Computed values

With DFT (r2SCAN), we obtain for the (001) surface of YIrIn5 [P4/mmm] (ending in half a plane of Ir over 2 In) a work function of 4.33 eV.

With r²SCAN with HSE06 band edges, we obtain for a Na substitutional on Sr in rock-salt OSr [Fm-3m, No. 225] (remark: further charges may be stable) a zero phonon line (electron capture at charge 0) of 3.97 eV, a relaxation energy (electron capture at charge 0) of 0.82 eV, a mean phonon energy (electron capture at charge 0) of 38 meV, a lower bound on the Huang Rhys factor (electron capture at charge 0) of 21.5, a classical barrier to nonradiative capture (electron capture at charge 0) of 3.01 eV and an emission peak if radiative (electron capture at charge 0) of 3.15 eV.